DFT results

## SrPbTi2O6 (P4mm)
PBE results
compression modulus: 73 GPa

## Lu2ScAlO6 (#123)
PBEsol results
compression modulus: 196 GPa

## MoV2 (#227)
PBE results
compression modulus: 212 GPa

## HfNb2CN2 (#156)
PET-OMat-S (machine-learned potential) results
compression modulus: 266 GPa

## YGa2 (#191)
r2SCAN results
compression modulus: 82 GPa

## Hf6AlSiC4 (#187)
MACE-MPA-0 (machine-learned potential) results
compression modulus: 187 GPa

## ordered Ga0.5Al0.5P (#156)
PBEsol results
compression modulus: 86 GPa

## BaTaO3 (#221)
PBEsol results
compression modulus: 195 GPa